Computed values

Ir [Fm-3m], randomly placed Mg atoms on Ir sites, 12.0 per 100 lattice sites | DFT-PBEsol | minimum Mg–Mg nearest-neighbor distance 2.70 Å | smallest separation between any magnesium atom and its nearest iridium neighbour 2.66 Å | minimum Ir–Ir nearest-neighbor distance 2.63 Å